First-principles data

Formula	Space group	System	Theory	Result
RbGaPH	P3m1	(11-20) surface, 3.9 Å film	r²SCAN	ionization potential 3.54 eV
Hf<sub>2</sub>In<sub>4</sub>Ga intermetallic	P4/mbm	-	r²SCAN	a 10.10 Å; lattice parameter c 3.041 Å; crystal density 9.478 g cm⁻³; mean nearest-neighbour distance 2.941 Å; minimum interatomic distance 2.856 Å